First-principles data

* Pt2GeAsS2 (P21): r2SCAN meta-GGA magnetic moment per atom 0.0 μ_B/atom
* Ac3N2 (R-3m): r²SCAN+rVV10 atomic volume 26 Å³/atom
* AgBiP2S6 (P21): r²SCAN+rVV10 B_0 35 GPa
* MnFe6Co4Al(001) surface (Pmm2, orthorhombic), slab: large: r2SCAN meta-GGA r²SCAN adsorption energy of OH -1.23 eV
* CsTi8Sb9 (P-6m2, hexagonal): r²SCAN+rVV10 ρ 6.20 g/cm3, energy relative to competing phases 22 meV atom⁻¹, cohesive energy 4.19 eV atom⁻¹, density of states at the Fermi energy 0.62 per eV per atom
* BaHfTi3N5 (Cmcm, orthorhombic): r2SCAN meta-GGA atomic volume 13 Å³/atom
* Mg4Zn2As2Te3 (R-3m, rhombohedral): r²SCAN+rVV10 B_0 60 GPa
* Co5Pt4 (P4/mmm, tetragonal): r2SCAN meta-GGA ρ 15.15 g/cm3, energy relative to competing phases 15 meV atom⁻¹, cohesive energy 5.27 eV atom⁻¹, density of states at the Fermi energy 0.74 per eV per atom
* BaMo3O10 (barium trimolybdate) (P21/c, monoclinic): r2SCAN meta-GGA shear modulus μ 31 GPa, modulus of elasticity 77 GPa
* KSrMg2Sn2 (P4/nmm, tetragonal): r²SCAN+rVV10, with faces that a learned potential relaxed and DFT didn't E_f (5 nm NP, from slabs relaxed by MLIP, not DFT) -0.372 eV atom⁻¹
* Ga2TaSbO8 (Imm2, orthorhombic): r2SCAN meta-GGA ρ 7.27 g/cm3, energy relative to competing phases 17 meV atom⁻¹, cohesive energy 5.43 eV atom⁻¹
* LiMg3Ga3Te8 (P-4, tetragonal): r2SCAN meta-GGA magnetic moment per atom 0.0 μ_B/atom